When Hf2 O8 Ti1 Zr1 [Imm2] is calculated with HISS, the theoretical minimum direct band gap is 5.154 eV.